1. trigonal Ta₂N (P3̄1m, trigonal), interstitial Ar atom (Arᵢ), at 1 bar Ar, assuming no compound formation: r2SCAN+rVV10 on rescaled r2SCAN geometries (remark: not checked against measurements; the lowest interstitial has a host atom off its site, which may take a high barrier to reach; in the undisturbed crystal it would dissolve less, bind to vacancies more strongly and perhaps move faster) log10 of the solubility in Ar atoms per host atom (100 °C) -164.9, log10 of the solubility in Ar atoms per host atom (400 °C) -94.6, log10 of the solubility in Ar atoms per host atom (800 °C) -61.9